| formula | space group | method | formation energy [eV per atom] |
|---|---|---|---|
| Y6OsI10 | P-1, No. 2 | r²SCAN+rVV10 | -1.4 |